When one impact of a neutral 15 eV He atom on bare W(100) (incident along the normal, on a line that passes 1.41 Å from W at the top and 1.74 Å from W at the top, slab at 0 K, depths below the host's highest atom, negative above it) is calculated with r2SCAN molecular dynamics (remark: one trajectory, not a mean), the E$_{kin}$ of the slab at 84.8 fs is 0.67 eV.
When gaseous MoCpCl (name: chloro(cyclopentadienyl)molybdenum) is calculated with binary-encounter-Bethe (BEB) theory on Hartree-Fock orbitals with an ωB97M-V threshold (remark: not checked against measurements; Hartree-Fock's electronic state may differ from DFT's), the maximum total ionisation cross section by electron impact is 18.9 Å² and the energy of the electron-impact ionisation cross-section maximum is 72 eV.
When the reaction Si-N + NH3 → Si-NH2 + H-N of one molecule with one Si-N bond in hydrogenated silicon nitride glass (SiN:H, H atomic fraction 20%) represented by Si$_{44}$N$_{62}$H$_{26}$ (at one 1.79 Å bond picked for a low transition state and for a low product, with the attacked Si bonded to 1 H and 3 N, and the leaving N to 1 H and 2 Si at angles of 109° and 136° to the bond) is calculated with transition-state theory on r2SCAN+rVV10 (remark: not checked against measurements; the glass is a bond-switching model; may be several orders of magnitude too high; includes a lasting rearrangement of the glass; no tunnelling or back reaction), the lg r at 25 °C (reaction frequency r per bond in s⁻¹, gas uptake equilibrated at 1 bar) is 2.1.
When P on Si's site next to interstitial H in beta-Si3N4 in P63/m (net spin 0 μB at charge +2 and 1 μB at charge +1, in a metastable form at charge +2) is calculated with r2SCAN + one-dimensional multiphonon theory with HSE06 coupling (remark: a lower electronic state was found; it has rearranged away from the named sites; one charge is never the lowest (negative U); the pair isn't bound at some charges; the carrier changes its orbital on the way; one vibration describes it poorly; from an extrapolated curve; near or past the s-wave limit, so it only shows fast capture; such values missed their lab check badly, and real capture can be far faster), the direct non-radiative multiphonon capture cross-section for electrons at 300 K, defect initially in charge state +2 is 3.9e-13 cm².
When the Mo$_{\mathrm{Nb}}$ defect in B-niobium(V) oxide in C2/c is calculated with DFT (r2SCAN) (remark: the spin is unsure), the Mo local moment for q = -2 (PAW sphere) is 1.94 μB.
We ran scalar-relativistic MP2 on an isolated system of one neutral boron atom and one neutral manganese atom (lowest-energy state found, separate α and β spatial orbitals) (remark: unlike r2SCAN's) and found that its N↑ − N↓ at 0.6 Å separation is 0.00, its N↑ − N↓ at 0.7 Å separation is 0.00, its N↑ − N↓ at 1.2 Å separation is 0.00, its N↑ − N↓ at 1.3 Å separation is 0.00 and its N↑ − N↓ at 1.4 Å separation is 0.00.
When the reaction Si-H* + Ru(cymene)(chd) → Si-Ru(chd)(cymene·H)* (Ru(cymene)(chd) = (1,3-cyclohexadiene)(p-cymene)ruthenium) on H-passivated Si(100)-2×1 with each dimer atom bonded to one H (1.18 nm² periodic slab model) is calculated with r2SCAN+rVV10, the d$_{TS}$(H–C) of the bond formed in the reaction is 1.44 Å, the d$_{TS}$(Ru–Si) of the bond formed in the reaction is 2.47 Å, the d$_{TS}$(Si–H) of the bond cleaved in the reaction is 2.81 Å and the TS imaginary frequency (lower bound) is 541 cm⁻¹.
We ran r2SCAN on HSE06 geometries on a vacancy of Si in zinc-blende SiGe in F-43m (an ordered alloy, charge -3, spin 1/2, about C2v symmetry, nucleus: Si with 4 Ge at 2.40 to 2.44 Å, 4.47 Å from the atom with the most spin, mean of 4 alike) (remark: rough, as it's sensitive to the k-mesh; the isotropic part lacks core polarization) and found that its ²⁹Si isotropic hf coupling (A$_{xx}$ + A$_{yy}$ + A$_{zz}$)/3 is -9.88 MHz and its ²⁹Si anisotropic hyperfine parameter b (with A∥ = a + 2b) is -1.68 MHz.